Simulation summary

At the optB88-vdW//r2SCAN+rVV10 level, the reaction Ru(EtCp)2 → C14H17Ru* + H* (by C-H scission, on the surface's metal atoms; Ru(EtCp)2 = bis(ethylcyclopentadienyl)ruthenium) at a full inhibitor layer of (dimethylamino)trimethylsilane (bound by SiMe3(NMe2) → SiC3H9* + C2H6N*; 1.2 per nm²) on O-precovered W(110) (θ = 0.5 ML, threefold hollows, 2×1 structure) (surface cell area 1.70 nm²) (remark: not checked against measurements) shows an ETS − E(separated reactants) of 0.34 eV, a reaction barrier from the adsorbed state of 1.65 eV, an inhibitor-induced shift in transition-state energy (inhibited minus uninhibited surface, each at its best site) of 0.75 eV and a reaction energy to the adsorbed products, relative to the separated reactants of -0.36 eV.
At the r2SCAN+rVV10 level, the reaction O-H* + HfCpCl3 → O-HfCl3* + CpH (HfCpCl3 = trichloro(cyclopentadienyl)hafnium) at a full inhibitor layer of butanethiol (bound by BuSH + OH* → C4H9S* + H2O; 3.3 per nm²), less one molecule per cell, on a-HfO₂ (6.7 OH/nm²) (surface cell area 1.19 nm²) (remark: not checked against measurements; one patch of a glass that a learned potential made) shows an ETS − E(separated reactants) of 0.07 eV, a reaction barrier from the adsorbed state of 1.56 eV, an inhibitor-induced shift in transition-state energy (inhibited minus uninhibited surface, each at its best site) of 1.30 eV, a reaction energy to the adsorbed products, relative to the separated reactants of -0.45 eV and a ΔE_rxn (separated reactants → separated products) of -0.68 eV.